## Cr4MoWS4Se8 in Cm
r2SCAN+rVV10 results
remark: doubtful: it includes the strain energy of another functional's geometry
energy of mixing from Cr2MoS2Se4 and Cr2WS2Se4 in the P3m1 structure: -27.70 meV/atom